Computed values

Formula, Space group, System, Functional, Remark, Result
cubic GaP, -, "Si–Mg complex (Si(Ga)–Mg(Ga)), q = 0, point group Cs", PBEsol at r²SCAN's lattice, -, "Si–P separation averaged over 4 neighbours of the defect's silicon atom (64-site supercell, single-k-point sampling) 2.284 Å"
HfSiO4, #141, "Ti–F complex (Ti(Hf)–F(O)), charge 0, Cs symmetry, local vibrational mode: the only one, mainly a stretch of Si-F, in a phonon gap", PBEsol at r²SCAN's lattice, "its lab check passed, but had no case like this", harmonic wavenumber 740 cm⁻¹